Computed values

| formula | system | theory | remark | activation energy from the adsorbed reactant [eV] |
|---|---|---|---|---|
| cyclo[C(O)CH₂CH₂CHCHCH₂CH₂CH]* → cyclo[C(O)CH₂CH₂CCHCH₂CH₂CH]* + H* on Pt(111) | - | rev-vdW-DF2 | this method missed its lab check | 0.66 |
| reaction Ir(MeCp)(chd)* → Ir(cyclo[CH2CHCHCHCHCH])(MeCp)* + H* on Ir(211) precovered with 1.6 (MeCp) per nm² | 1.82 nm² cell, chd: 1,3-cyclohexadiene | r²SCAN+rVV10//rev-vdW-DF2 | the same calculation in rev-vdW-DF2 missed its lab check on clean surfaces' barriers; an adsorbate's ring lies on the surface, and has nearly left its metal | 0.81 |